a single Co adatom on Mo(110) with Cu in a quarter of its top layer; transition-state theory on PBEsol (remark: not checked against measurements; functionals disagree on its spin; the added element's arrangement is assumed; the prefactor is assumed, and may be tenfold off); hopping rate per path in the easiest direction at 25 °C 0.82 s⁻¹; hopping rate per path in the easiest direction at 100 °C 400 s⁻¹; hopping rate per path in the easiest direction at 250 °C 500000 s⁻¹; hopping rate per path in the easiest direction at 400 °C 2.8e+07 s⁻¹
single adatom of Co on Cu(111) with one quarter of its top-layer sites taken by Mg; transition-state theory on r²SCAN+rVV10 (remark: not checked against measurements; the added element's arrangement is assumed); hopping rate per path in the easiest direction at 25 °C 6.8 s⁻¹; hopping rate per path in the easiest direction at 100 °C 1600 s⁻¹; hopping rate per path in the easiest direction at 250 °C 860000 s⁻¹; hopping rate per path in the easiest direction at 400 °C 2.8e+07 s⁻¹
one adsorbed Mn atom on an Ru(10-10) substrate; transition-state theory on RPBE with PBEsol's prefactor (remark: the same calculation in r2SCAN+rVV10 missed its lab check on barriers; the slab's magnetism may be an artefact); hopping rate per path in the easiest direction at 25 °C 4.7e+10 s⁻¹; hopping rate per path in the easiest direction at 100 °C 1.1e+11 s⁻¹